Br2GeI2Mg (R-3m) by HSE06+D3 → calculated electronic band gap 2.8 eV
(001) ordered Cd0.75Zn0.25Se surface (I-42m) by r2SCAN+rVV10 → E_surf 0.6 J m⁻²
(001) IrO5Sr2 surface (Pnma) by r2SCAN → valence band maximum below the vacuum level 3.7 eV
A15 Nb3Sn (Pm-3n), (100) surface by RPBE → energy of carbon adsorption with the revised Perdew–Burke–Ernzerhof (RPBE) functional 0.95 eV